Simulation summary

D019 MoRh₃ (10-10) (P6₃/mmc, #194) by DFT (r2SCAN) => workfunction 4.83 eV
NaCl-type PrN (100) by DFT (r2SCAN) => workfunction 3.04 eV
LiSrIn₄ (112) (Immm, #71) by DFT (r2SCAN) => workfunction 3.54 eV
Sc4Zn (C2/m), (31-2) surface by DFT-PBEsol => workfunction 3.44 eV